DFT results

* AlPoBr (P2₁/c): r2SCAN+rVV10 Al RMS displacement per axis at 298 K 0.141 Å, Po RMS displacement per axis at 298 K 0.138 Å, Br RMS displacement per axis at 298 K 0.180 Å
* Na₂BO₄H₄Cl (P4/nmm): DFT (r2SCAN) Na RMS displacement per axis at 298 K 0.126 Å, H RMS displacement per axis at 298 K 0.174 Å, B RMS displacement per axis at 298 K 0.100 Å, O RMS displacement per axis at 298 K 0.117 Å, Cl RMS displacement per axis at 298 K 0.117 Å
* MgZn2-type Au₂K: DFT (r2SCAN) K RMS displacement per axis at 298 K 0.122 Å, Au RMS displacement per axis at 298 K 0.109 Å
* InAg₇ (Fm3̄m): DFT (r2SCAN) Ag RMS displacement per axis at 298 K 0.103 Å, In RMS displacement per axis at 298 K 0.097 Å
* IrPtCaO₆ (P3̄1c): DFT (r2SCAN) Ca RMS displacement per axis at 298 K 0.084 Å, Pt RMS displacement per axis at 298 K 0.064 Å, Ir RMS displacement per axis at 298 K 0.065 Å, O RMS displacement per axis at 298 K 0.087 Å
* Ta₄Ca₅O₁₅ (P3̄c1): DFT (r2SCAN) Ca RMS displacement per axis at 298 K 0.088 Å, Ta RMS displacement per axis at 298 K 0.054 Å, O RMS displacement per axis at 298 K 0.084 Å
* Ga₈As₇P (F4̄3m): DFT (r2SCAN) Ga RMS displacement per axis at 298 K 0.091 Å, As RMS displacement per axis at 298 K 0.084 Å, P RMS displacement per axis at 298 K 0.083 Å
* SnPtHo (P6̄2m): DFT (r2SCAN) Ho RMS displacement per axis at 298 K 0.079 Å, Pt RMS displacement per axis at 298 K 0.080 Å, Sn RMS displacement per axis at 298 K 0.072 Å
* CoSrGe₂O₆ (C2/c): r2SCAN+U Sr RMS displacement per axis at 298 K 0.084 Å, Co RMS displacement per axis at 298 K 0.076 Å, Ge RMS displacement per axis at 298 K 0.068 Å, O RMS displacement per axis at 298 K 0.087 Å
* Pt₂Se₃S (P3̄m1): r2SCAN+rVV10 Pt RMS displacement per axis at 298 K 0.083 Å, Se RMS displacement per axis at 298 K 0.091 Å, S RMS displacement per axis at 298 K 0.092 Å
* ScGa7N8 (Cm): DFT (r2SCAN) Sc RMS displacement per axis at 298 K 0.063 Å, Ga RMS displacement per axis at 298 K 0.060 Å, N RMS displacement per axis at 298 K 0.065 Å
* Rb₂SeO₄ (Pnma): DFT (r2SCAN) Rb RMS displacement per axis at 298 K 0.146 Å, Se RMS displacement per axis at 298 K 0.115 Å, O RMS displacement per axis at 298 K 0.177 Å
* K2ZnP2O7 (P42/mnm): DFT (r2SCAN) K RMS displacement per axis at 298 K 0.123 Å, Zn RMS displacement per axis at 298 K 0.095 Å, P RMS displacement per axis at 298 K 0.083 Å, O RMS displacement per axis at 298 K 0.111 Å
* Hg₄OF₆ (P6₃mc): DFT (r2SCAN) Hg RMS displacement per axis at 298 K 0.118 Å, O RMS displacement per axis at 298 K 0.101 Å, F RMS displacement per axis at 298 K 0.144 Å
* sarcopside Fe₃P₂O₈: r2SCAN+U Fe RMS displacement per axis at 298 K 0.082 Å, P RMS displacement per axis at 298 K 0.070 Å, O RMS displacement per axis at 298 K 0.089 Å
* AlVFe₂ (Fm3̄m): DFT (r2SCAN) Fe RMS displacement per axis at 298 K 0.051 Å, V RMS displacement per axis at 298 K 0.053 Å, Al RMS displacement per axis at 298 K 0.057 Å